With r2SCAN+U, we obtain for chromium antimonate (I41md, tetragonal) a maximum local magnetic moment of 2.41 Bohr magnetons, a spontaneous magnetization of 0.00 T and a lowest energy among non-FM spin configurations, referenced to FM of -9 meV per magnetic atom.

With HSE06 hybrid DFT, we obtain for PbFe2O4 (I-4, tetragonal) a calculated energy gap of 3.56 eV.